Calculated properties

RPBE//rev-vdW-DF2 run on the reaction Pt(CH2CHCH2)* → Pt(CH2CCH2)* + H* on Pt(111) finished: activation energy from the adsorbed reactant = 1.31 eV
DFT (r2SCAN) run on amorphous InGaZnO_x (In/Ga/Zn molar ratio 2/1/3), Zn atom (bonded to 4 O; 2.93 Å from the defect) at an O vacancy holding one H (charge +1; as H on metal; the missing O was bonded to 1 Ga and 2 Zn; nearest metals Ga at 1.8 Å, Zn at 1.9 Å, Zn at 2.1 Å, Zn at 2.9 Å and Ga at 3.3 Å) (remark: not checked against measurements; a learned potential made the glass; without the cell's charged background, about 0.2 eV higher per unit of positive charge; with the core hole its sign may differ) finished: Zn 1s BE shift (initial state only) vs. mean Zn BE of the defect-free film = 0.24 eV, defect-induced initial-state shift in the Zn 1s binding energy of the same atom = 0.03 eV
hybrid DFT (HSE06) run on ordered Hf0.5Zr0.5O2 [Pc], substitutional Ta impurity at the Hf site, polar orthorhombic phase, Hf and Zr in alternate (001) planes, charge 0, spin 1/2, about C1 symmetry, nucleus: Zr with 7 O at 2.04 to 2.26 Å, 3.46 Å from the atom with the most spin (remark: not checked against measurements) finished: ⁹¹Zr quadrupole coupling constant CQ = 18.4 MHz, quadrupole asymmetry parameter = 0.80
RPBE on r2SCAN geometries run on Al1 C1 Ti2 [P63/mmc], Y diffusion via vacancies, on the Al sublattice, in a pair with one Al vacancy (remark: not checked against measurements; activation energies built on it missed their lab check) finished: Em in the (001) plane = 0.81 eV, E_saddle,max (solute hops) − E_min (solute–vacancy pair) = 0.38 eV